DFT results

Crystal; Symmetry; Case; Theory; Result
ReSTe; No. 216; (001) surface plane, 5.1 Å film; SevenNet-0 (machine-learned potential); surface energy per unit area 0.26 J m-2
NiH; -; (001) film, about 11 Å thick, with V for the outermost Ni; PBEsol; near-Fermi-level density of states (DOS, window half-width ≈ 0.2 eV) 0.608 states/eV per atom